Relaxed structures from a DFT study of Mg on Al's site next to N on O's site in Al2O3 (R-3c)

They can include metastable forms, forms that only their symmetry keeps from distorting, and reference structures, such as a clean host or a free molecule. Many lattices were held, and may come from another functional. Learned potentials proposed many of the starting structures, and made any amorphous part.

A supercell with the defect (31 Al, 1 Mg, 1 N and 47 O atoms, charge +1, net moment 1 μB), relaxed in r2SCAN:
80
Lattice="4.7596 8.2438 0 9.5191 0 0 4.7596 -2.7479 -8.6642" pbc="T T T"
Al 14.232 0.079 -8.562
Al 9.539 0.003 -8.414
Al 16.64 4.104 -8.433
Al 11.885 4.128 -8.301
N 5.47 -1.775 -8.056
O 10.448 -1.378 -7.565
O 12.656 -0.128 -7.587
O 10.257 1.457 -7.567
O 14.987 1.461 -7.595
O 8.043 2.727 -7.583
O 12.819 2.74 -7.561
O 14.991 3.995 -7.588
O 17.348 5.576 -7.574
O 7.886 -0.11 -7.504
O 10.235 3.904 -7.512
O 12.635 5.597 -7.484
Al 7.119 1.361 -6.752
Al 11.909 1.348 -6.728
Al 9.453 5.355 -6.697
Al 14.313 5.47 -6.716
Al 11.906 -1.384 -6.266
Al 7.291 -1.399 -6.191
Al 9.523 2.683 -6.244
Al 14.273 2.727 -6.249
O 4.054 -1.503 -5.451
O 6.399 0.05 -5.475
O 10.984 5.511 -5.451
O 11.191 0.095 -5.396
O 8.598 1.354 -5.383
O 13.359 1.354 -5.408
O 6.409 2.609 -5.427
O 11.178 2.608 -5.395
O 8.789 4.193 -5.409
O 13.573 4.221 -5.388
O 15.757 5.487 -5.395
O 8.868 -1.493 -5.346
Al 4.778 -0.008 -4.598
Al 7.139 4.093 -4.581
Al 11.909 4.113 -4.583
Al 9.556 0.015 -4.547
Al 7.146 1.373 -4.103
Al 11.909 1.383 -4.081
Al 9.54 5.501 -4.119
Al 14.291 5.501 -4.056
O 8.043 -0.014 -3.26
O 5.499 1.256 -3.296
O 7.857 2.87 -3.272
O 10.447 4.149 -3.31
O 7.894 5.358 -3.282
O 10.216 6.989 -3.255
O 3.262 0.008 -3.2
O 10.253 1.254 -3.208
O 12.632 2.867 -3.241
O 5.692 4.141 -3.228
O 12.624 5.401 -3.248
O 15.035 7.023 -3.155
Al 9.517 2.799 -2.471
Al 7.204 6.775 -2.491
Al 4.777 2.75 -2.409
Al 11.866 6.87 -2.404
Al 4.77 0.027 -1.94
Al 9.387 0.043 -1.93
Al 7.116 4.138 -1.919
Al 11.888 4.161 -1.945
O 8.681 1.556 -1.159
O 10.876 2.88 -1.164
O 6.402 -0.112 -1.093
O 4.196 1.521 -1.13
O 6.238 2.801 -1.065
O 4.012 4.018 -1.071
O 8.741 4.095 -1.107
O 11.126 5.638 -1.102
O 6.397 5.715 -1.081
O 13.326 6.872 -1.073
O 8.487 6.971 -1.062
O 1.187 0.163 -0.502
Mg 2.512 1.568 -0.361
Al 7.099 1.383 -0.241
Al 4.741 5.495 -0.227
Al 9.485 5.54 -0.239

A supercell with the defect (31 Al, 1 Mg, 1 N and 47 O atoms, charge +1, net moment 1 μB), relaxed in HSE06:
80
Lattice="4.7596 8.2438 0 9.5191 0 0 4.7596 -2.7479 -8.6642" pbc="T T T"
Al 14.228 0.077 -8.563
Al 9.542 0.004 -8.412
Al 16.64 4.105 -8.431
Al 11.889 4.124 -8.294
N 5.468 -1.784 -8.064
O 10.449 -1.379 -7.565
O 12.655 -0.128 -7.588
O 10.258 1.458 -7.567
O 14.987 1.459 -7.597
O 8.044 2.728 -7.583
O 12.821 2.737 -7.56
O 14.991 3.993 -7.589
O 17.348 5.576 -7.574
O 7.887 -0.111 -7.504
O 10.237 3.904 -7.512
O 12.636 5.596 -7.483
Al 7.119 1.36 -6.755
Al 11.909 1.345 -6.728
Al 9.453 5.355 -6.695
Al 14.314 5.468 -6.718
Al 11.907 -1.386 -6.266
Al 7.293 -1.4 -6.187
Al 9.524 2.682 -6.243
Al 14.273 2.726 -6.248
O 6.401 0.049 -5.476
O 4.053 -1.504 -5.45
O 11.191 0.094 -5.397
O 8.599 1.354 -5.383
O 13.359 1.353 -5.407
O 6.409 2.608 -5.429
O 11.179 2.607 -5.395
O 8.79 4.194 -5.409
O 13.573 4.22 -5.388
O 10.984 5.511 -5.449
O 15.756 5.485 -5.395
O 8.87 -1.494 -5.346
Al 4.78 -0.008 -4.601
Al 7.139 4.092 -4.583
Al 11.909 4.113 -4.584
Al 9.557 0.015 -4.55
Al 7.146 1.374 -4.104
Al 11.91 1.383 -4.081
Al 9.54 5.501 -4.118
Al 14.29 5.501 -4.055
O 8.041 -0.016 -3.263
O 5.499 1.256 -3.298
O 7.856 2.872 -3.276
O 10.447 4.149 -3.31
O 7.893 5.358 -3.282
O 10.215 6.989 -3.254
O 3.26 0.009 -3.197
O 10.252 1.253 -3.209
O 12.631 2.867 -3.24
O 5.692 4.142 -3.227
O 12.623 5.4 -3.248
O 15.035 7.025 -3.154
Al 9.514 2.799 -2.474
Al 7.203 6.775 -2.493
Al 4.778 2.75 -2.41
Al 11.864 6.869 -2.405
Al 4.77 0.026 -1.94
Al 9.378 0.047 -1.933
Al 7.116 4.138 -1.918
Al 11.887 4.161 -1.945
O 8.675 1.559 -1.166
O 10.873 2.88 -1.166
O 6.402 -0.113 -1.093
O 4.2 1.522 -1.132
O 6.238 2.803 -1.065
O 4.011 4.018 -1.07
O 8.74 4.097 -1.107
O 11.127 5.639 -1.102
O 6.397 5.718 -1.08
O 13.327 6.874 -1.073
O 8.484 6.972 -1.062
O 1.173 0.181 -0.482
Mg 2.517 1.575 -0.368
Al 7.099 1.383 -0.244
Al 4.741 5.496 -0.229
Al 9.487 5.539 -0.24

A supercell with the defect (31 Al, 1 Mg, 1 N and 47 O atoms, charge +1, net moment 1 μB), relaxed in PBEsol:
80
Lattice="4.7596 8.2438 0 9.5191 0 0 4.7596 -2.7479 -8.6642" pbc="T T T"
Al 14.241 0.064 -8.551
Al 9.539 0.003 -8.413
Al 16.641 4.104 -8.432
Al 11.884 4.127 -8.3
N 5.471 -1.77 -8.051
O 10.451 -1.378 -7.564
O 12.656 -0.13 -7.585
O 10.256 1.459 -7.568
O 14.987 1.463 -7.596
O 8.045 2.73 -7.582
O 12.82 2.738 -7.563
O 14.991 3.995 -7.588
O 17.351 5.58 -7.574
O 7.886 -0.111 -7.507
O 10.236 3.904 -7.509
O 12.637 5.597 -7.495
Al 7.119 1.362 -6.755
Al 11.908 1.348 -6.73
Al 9.461 5.364 -6.695
Al 14.312 5.472 -6.718
Al 11.907 -1.382 -6.262
Al 7.276 -1.4 -6.205
Al 9.521 2.686 -6.24
Al 14.273 2.728 -6.249
O 6.396 0.053 -5.478
O 4.054 -1.503 -5.447
O 8.863 -1.495 -5.354
O 11.19 0.097 -5.396
O 8.595 1.355 -5.385
O 13.356 1.356 -5.407
O 6.408 2.609 -5.428
O 11.178 2.608 -5.395
O 8.79 4.195 -5.405
O 13.575 4.222 -5.39
O 10.983 5.51 -5.447
O 15.756 5.489 -5.394
Al 4.775 -0.006 -4.599
Al 9.552 0.013 -4.555
Al 7.137 4.093 -4.582
Al 11.91 4.115 -4.585
Al 7.144 1.373 -4.103
Al 11.907 1.386 -4.08
Al 9.54 5.5 -4.114
Al 14.29 5.503 -4.056
O 8.042 -0.017 -3.266
O 5.497 1.255 -3.296
O 7.853 2.871 -3.272
O 10.45 4.148 -3.307
O 7.894 5.355 -3.28
O 10.214 6.99 -3.253
O 3.262 0.012 -3.198
O 10.252 1.253 -3.208
O 12.633 2.869 -3.241
O 5.693 4.143 -3.228
O 12.624 5.4 -3.249
O 15.033 7.025 -3.159
Al 9.514 2.801 -2.47
Al 7.202 6.779 -2.493
Al 4.78 2.751 -2.412
Al 11.867 6.868 -2.408
Al 4.773 0.024 -1.938
Al 9.388 0.044 -1.934
Al 7.118 4.14 -1.916
Al 11.89 4.159 -1.943
O 8.677 1.557 -1.167
O 10.878 2.873 -1.163
O 6.407 -0.115 -1.092
O 4.203 1.52 -1.127
O 6.239 2.804 -1.063
O 4.014 4.016 -1.072
O 8.745 4.09 -1.108
O 11.128 5.638 -1.102
O 6.398 5.721 -1.081
O 13.33 6.872 -1.074
O 8.486 6.972 -1.062
O 1.172 0.165 -0.481
Mg 2.515 1.561 -0.369
Al 7.1 1.384 -0.242
Al 4.742 5.495 -0.227
Al 9.486 5.536 -0.242

A supercell with the defect (31 Al, 1 Mg, 1 N and 47 O atoms, charge +1, net moment 1 μB), relaxed in RPBE:
80
Lattice="4.7596 8.2438 0 9.5191 0 0 4.7596 -2.7479 -8.6642" pbc="T T T"
Al 14.242 0.067 -8.552
Al 9.538 0.003 -8.412
Al 16.641 4.103 -8.432
Al 11.884 4.128 -8.301
N 5.475 -1.765 -8.047
O 10.447 -1.377 -7.563
O 12.661 -0.127 -7.584
O 10.258 1.455 -7.567
O 14.989 1.458 -7.594
O 8.041 2.729 -7.582
O 12.816 2.738 -7.563
O 14.993 3.998 -7.588
O 17.352 5.575 -7.574
O 7.885 -0.109 -7.51
O 10.239 3.905 -7.508
O 12.64 5.596 -7.497
Al 7.118 1.361 -6.756
Al 11.909 1.347 -6.729
Al 9.461 5.363 -6.696
Al 14.312 5.472 -6.718
Al 11.907 -1.382 -6.261
Al 7.277 -1.4 -6.207
Al 9.521 2.685 -6.239
Al 14.273 2.728 -6.249
O 6.392 0.048 -5.482
O 10.987 5.511 -5.45
O 4.053 -1.498 -5.449
O 8.861 -1.491 -5.354
O 11.189 0.093 -5.395
O 8.599 1.353 -5.385
O 13.36 1.356 -5.406
O 6.406 2.612 -5.427
O 11.176 2.611 -5.393
O 8.787 4.192 -5.406
O 13.572 4.219 -5.389
O 15.76 5.489 -5.393
Al 4.776 -0.005 -4.599
Al 9.553 0.013 -4.553
Al 7.137 4.093 -4.582
Al 11.91 4.115 -4.586
Al 7.145 1.373 -4.103
Al 11.907 1.386 -4.078
Al 9.539 5.501 -4.116
Al 14.29 5.504 -4.055
O 8.038 -0.017 -3.266
O 5.5 1.259 -3.297
O 7.856 2.867 -3.271
O 10.446 4.149 -3.308
O 7.895 5.361 -3.28
O 10.215 6.987 -3.252
O 3.256 0.014 -3.192
O 10.255 1.255 -3.205
O 12.635 2.865 -3.239
O 5.689 4.143 -3.227
O 12.625 5.404 -3.25
O 15.034 7.021 -3.156
Al 9.515 2.802 -2.47
Al 7.201 6.781 -2.489
Al 4.78 2.75 -2.411
Al 11.866 6.869 -2.408
Al 4.773 0.022 -1.938
Al 9.389 0.042 -1.933
Al 7.117 4.142 -1.915
Al 11.89 4.16 -1.943
O 8.676 1.553 -1.165
O 10.882 2.875 -1.163
O 6.405 -0.111 -1.091
O 4.203 1.516 -1.127
O 6.243 2.804 -1.062
O 4.012 4.019 -1.071
O 8.743 4.095 -1.108
O 11.125 5.635 -1.102
O 6.396 5.715 -1.081
O 13.332 6.869 -1.074
O 8.489 6.972 -1.06
O 1.183 0.158 -0.498
Mg 2.515 1.559 -0.373
Al 7.099 1.383 -0.24
Al 4.743 5.494 -0.227
Al 9.485 5.538 -0.242
